{"formula": "Bi₂Se₂ICl", "sg": "P3m1, no. 156", "xc": "r2SCAN+rVV10", "electron effective mass m* [m_e]": 0.41}
{"formula": "Ca3Au4P2", "sg": "C2/m", "xc": "DFT-r2SCAN", "atomic volume [Å³/atom]": 21.4}